Simulation summary

1. a-InGaZnO₄, O atom (bonded to 1 In, 1 Ga and 1 Zn; 3.80 Å from the defect) at an O vacancy (charge +2; the missing O was bonded to 1 In, 2 Ga and 1 Zn; nearest metals Ga at 2.3 Å, In at 2.4 Å, Ga at 2.5 Å, Ga at 2.8 Å and Zn at 2.9 Å): LAK on r2SCAN geometries (remark: such values missed their lab check; a learned potential made the glass; the sign means little, as η is near 1) ¹⁷O quadrupole coupling constant (C_Q) -4.14 MHz